Task: estimate the GGA-PBE result for SnSiC$_2$ [P-4m2].
Answer: energy of mixing from SiC and SnC in the F-43m structure 105.3 meV/atom

Task: estimate the DFT-LDA result for Sn3SiC4 [P-43m] (remark: doubtful: it includes the strain energy of another functional's geometry).
Answer: energy of mixing from SiC and SnC in the F-43m structure 60.14 meV/atom